Calculated properties

bare β-Si3N4(10-10), intact adsorbed acetic acid, coverage 0.76 per nm² by r2SCAN on r2SCAN+rVV10 geometries (remark: at best metastable, as a reacted form is lower; a bond of the surface opens) => shift of the vacuum level by the adsorbate (relative to the adsorbate-free surface) 0.00 eV
amorphous HfO2 with 6.7 OH per nm², intact adsorbed SiH2(NMe2)2, coverage 0.84 per nm² by r2SCAN on r2SCAN+rVV10 geometries (remark: one small patch, and a learned potential made the glass) => shift of the vacuum level by the adsorbate (relative to the adsorbate-free surface) -0.18 eV
bare MgO (100) substrate, adsorbed product of the step WF6 → WF5* + F*, adsorbed at an areal density of 0.71/nm² by r2SCAN on r2SCAN+rVV10 geometries (remark: the product may have lower forms) => shift of the vacuum level by the adsorbate (relative to the adsorbate-free surface) 1.55 eV
hydroxylated anatase TiO2(001) slab with 4.7 terminally bound OH per nm² of surface, intact adsorbed MoO2Cl2, adsorbed at an areal density of 0.78/nm² by r2SCAN on r2SCAN+rVV10 geometries (remark: the real surface's full reconstruction is left out) => shift of the vacuum level by the adsorbate (relative to the adsorbate-free surface) -0.04 eV
bare GaAs (110) substrate, intact adsorbed MoF6, adsorbed at an areal density of 0.74/nm² by r2SCAN on r2SCAN+rVV10 geometries => shift of the vacuum level by the adsorbate (relative to the adsorbate-free surface) 0.48 eV
Si(100)(2×1) with 0.5 ML OH and 0.5 ML H paired on each dimer, with OH confined to one side of the row, intact adsorbed Al(NMe2)3, adsorbed at an areal density of 0.85/nm² by r2SCAN on r2SCAN+rVV10 geometries (remark: the surface is metastable, as it has a lower form; at best metastable, as a reacted form is lower) => shift of the vacuum level by the adsorbate (relative to the adsorbate-free surface) 0.30 eV
(0001) face of hexagonal-phase La2O3 after hydroxylation, with OH at an areal density of 10.0 nm⁻², reacted XeF2 (split into Xe (with no bond to the surface) and 2 × F (on La)), adsorbed at an areal density of 0.83/nm² by r2SCAN on r2SCAN+rVV10 geometries (remark: one of several forms of this termination; the surface is metastable, as it has a lower form; other products may be lower) => shift of the vacuum level by the adsorbate (relative to the adsorbate-free surface) 0.98 eV